Computed values

derived from AMSET without the carriers' screening of phonons (r2SCAN's bands fitted to HSE06's, with spin-orbit coupling), and from the phonons' Boltzmann equation (r2SCAN+rVV10) run on AgZnGaSe3 [Cm] finished: peak n-type ZT at 600 K with the lattice thermal conductivity scaled from 300 K = 0.327
r²SCAN run on shandite-type Pd3Tl2S2 finished: calculated VBM–CBM gap = 0.00 eV
HSE06 run on O1 Sc2 Se2 [C2/m] finished: calculated min. direct gap = 2.48 eV, D_calc = 4.32 g/cm³, decomposition energy ΔEd (compound minus competing phases) = 43 meV per atom
r²SCAN run on Sb2 Se2 Te1 [R3m] finished: calculated Kane energy at the minimum direct band gap = 2.45 eV
the Boltzmann equation for a metal (r2SCAN, scaled by Ziman's formula, with PBEsol's spin-orbit correction) run on Hf3N [R-3c] finished: phonon-limited resistivity at 77 K from the Ziman formula (r2SCAN, including any spin-orbit correction) = 12.69 μΩ-cm
r²SCAN run on Cu2 Ga3 Y3 [Cmcm] finished: bandwidth of hyperbolic dispersion = 0.00 eV, C* = 10, CIELAB L* = 75, a* (redness/greenness) = 1, b* = 10, minimum plasma frequency over polarization directions = 2.40 eV
r2SCAN+rVV10 run on KCdSb [P4/nmm] finished: total magnetic moment per atom = 0.00 μB/atom
r²SCAN run on Cu2 K1 P2 Y1 [P-3m1] finished: r2SCAN electron-phonon resistivity at 300 K in the lowest-resistivity direction, including any SOC correction = 43.79 μΩ-cm